First-principles data

| crystal | symmetry | system | method | remark | ¹⁷O isotropic hyperfine coupling constant [MHz] | ¹⁷O dipolar hyperfine coupling T (A∥ = a_iso + 2T) [MHz] | ¹⁷O quadrupole coupling constant [MHz] | nuclear quadrupole coupling asymmetry η | integrated spin magnetization in the atom's Voronoi volume [electrons] | s-projected spin magnetization within the atom's PAW sphere [electrons] |
|---|---|---|---|---|---|---|---|---|---|---|
| α-quartz SiO2 | P3221, no. 154 | silicon self-interstitial (Si_{i}), charge +1, spin 1/2, about C1 symmetry, nucleus: O with 2 Si at 1.59 to 1.60 Å, 3.29 Å from the atom with the most spin | HSE06 | the state is in doubt | -21.4 | -4.43 | -5.56 | 0.16 | 0.026 | 0.002 |